HSE06 without spin-orbit coupling, at 300 K predicts that KPd2O3 (R-3m) (carriers: holes) has a hole density-of-states effective mass (HSE06, no SOC) of 7.04 m₀.
r2SCAN+rVV10 predicts that Sr2GeO4 (P2_1/c) has a calculated density of 5.03 g/cc, an E_compound − E_competing phases of -54 meV atom⁻¹ and a cohesive energy (E_coh) of 5.57 eV atom⁻¹.
MPB, on r2SCAN with the gap of HSE06 gives Pb5ZrTi4O15 (lead zirconium titanium oxide) (Cmm2) a shortest anomalous-dispersion wavelength λ_min of a waveguide of 590 nm.
r2SCAN predicts that Sr2MnGaO5 (strontium manganese gallium oxide) (Ima2) has a calculated density of 5.27 g/cc, an E_compound − E_competing phases of 2 meV atom⁻¹ and a cohesive energy (E_coh) of 5.25 eV atom⁻¹.
the Bethe-Salpeter equation for an X-ray absorption spectrum (on r2SCAN's bands) gives Ga3SiCN3 (P3m1) a σ_abs at the first C K-edge XAS peak (BSE) of 2.50 Mb.
r2SCAN predicts that intermetallic Na7Cd (Fm-3m) has a clean-limit London penetration depth (r2SCAN, with any spin-orbit correction) of 46 nm, a r2SCAN superconducting coherence length in the clean limit, including any spin-orbit correction of 2819 nm, a λ⟨ω²⟩ of 33 meV² and a logarithmic moment ω_log of the Eliashberg spectral function at the r2SCAN level, after any spin-orbit correction of 5.3 meV.
r2SCAN+rVV10 predicts that 1T-TiSe2 has a net magnetization of 0.00 Bohr magnetons per atom.
optB86b-vdW gives Y2BC2 (I4/mmm) a calculated density of 4.95 g/cc, an E_compound − E_competing phases of -10 meV atom⁻¹ and a total DOS at the Fermi energy of 0.50 per eV per atom.
Boltzmann equation in the hybrid HSE06, with Ga's mass set to 114.8 predicts that CuCo4GaSe8 (copper cobalt gallium selenide) (F-43m) (temperature: 300, mass of: Ga, mass: 114.8) has an off-diagonal share of the phonon thermal conductivity at 300 K in an HSE06 BTE calculation with the mass of one atomic species changed of 1.72 %, a HSE06-BTE ratio of four-phonon to total scattering for heat-conducting modes at T = 300 K, with the mass of one atomic species altered of 4.5 %, a MFP above which phonons carry half of the heat at 300 K (HSE06 Boltzmann transport, mass of one element altered) of 142.1 nm, a HSE06 phonon BTE thermal conductivity in the a direction at 300 K with a modified mass for one atomic species of 13.49 W/mK, a lattice thermal conductivity along the b axis at 300 K from the Boltzmann transport equation in HSE06 with the atomic mass of one element changed of 13.49 W/mK and a lattice thermal conductivity along the c axis at 300 K (BTE, HSE06) with the atomic mass of one element altered of 13.49 W/mK.
the Bethe-Salpeter equation for an X-ray absorption spectrum (on r2SCAN's bands) predicts that LiNO3 (R-3c) has a σ_abs at the first N K-edge XAS peak (BSE) of 7.22 Mb.
r2SCAN+rVV10 gives Sc2GeO2 (I4/mmm) a modulus of rigidity (G) of 29 GPa and an E-modulus of 79 GPa.
r2SCAN predicts that InAlSb2 (indium aluminum antimonide) (P-4m2) has a BTE-calculated LTC along the a axis at 300 K using r2SCAN of 18.45 W/mK, a lattice contribution to the thermal conductivity along b at 300 K (Boltzmann transport, r2SCAN meta-GGA) of 18.45 W/mK, a phonon thermal conductivity along the c axis at 300 K from r2SCAN Boltzmann transport calculations of 14.25 W/mK, a MFP below which phonons contribute 50% of κ_lat at 300 K (r²SCAN, BTE) of 227.2 nm, a κ_L (avg., isotopically pure, 300 K, r2SCAN-BTE) of 17.19 W/mK and a four-phonon scattering fraction for heat-carrying modes at 300 K from the Boltzmann transport equation with r2SCAN of 15.8 %.
r2SCAN with independent particles and HSE06's gap gives Ba4Zr3TiO12 (barium zirconium titanium oxide) (P4/mmm) an Abbe no. of 28.0, a polarization anisotropy of the absorption onset of 0.79 eV, an IPA optical dielectric constant of 4.37, a theoretical maximum solar cell efficiency for a film 500 nm thick of 0.8 % and an absorption coefficient at 589 nm of 0.00 per μm.
r2SCAN+rVV10 gives KSn4S8 (potassium tin sulfide) (C2/m) a formation energy per atom of -0.64 eV atom⁻¹.
r2SCAN gives the (10-17) face of Zr2Mo2C3 (zirconium molybdenum carbide) (R-3m) a work function Φ of 3.78 eV.
r2SCAN's bands fitted to HSE06's (with spin-orbit coupling) predicts that ZnBe2S3 (zinc beryllium sulfide) (Fdd2) has an energy gap E_g of the band structure used, at the HSE06+SOC level of 4.05 eV.
HSE06 predicts that KPbIO6 (P312) has a calculated E_g of 3.21 eV.
r2SCAN with independent particles and HSE06's gap, at long wavelengths gives CdInSbTe (R3m) a static birefringence Δn (IPA) of 0.076 and a static refractive index in the independent-particle approximation of 3.13.
r2SCAN+rVV10 gives La3InTe6 (lanthanum indium telluride) (P2_1/m) (remark: without LO-TO splitting) a highest phonon wavenumber at q = 0 (without LO–TO splitting) of 186 cm-1.
r2SCAN predicts that the (11-26) face of intermetallic HoMg2Co9 (R-3m) has a specific surface energy of 1.93 J m⁻².
HSE06 gives Be2InSbN4 (Pmn21) a calculated E_g of 2.70 eV.
HSE06 predicts that γ-InSe (R3m) has a calculated minimum vertical gap between the valence and conduction bands of 1.15 eV. In the lab, it shows a smallest direct gap of 1.35 eV (rhombohedral).
r2SCAN gives Cu2PSe3 (Imm2) a modulus of rigidity (G) of 27 GPa and an E-modulus of 71 GPa.
r2SCAN+rVV10 gives LiV3O8 (lithium vanadium oxide) (P2_1/m) a bulk modulus B of 74 GPa.